Simulation summary

Crystal, Case, Theory, Share of the mode's kinetic energy (on the defect's F), Share of the mode's kinetic energy (on a Si 1.72 Å from the defect's F), Angle of the motion from a ⟨111⟩ direction (for the defect's F) [degrees]
elemental silicon, "Pt(Si)-Fᵢ pair, charge 0, C1 but nearly Cs symmetry, local vibrational mode: the only one, mainly a stretch of Si-F", r2SCAN meta-GGA, 0.63, 0.32, 2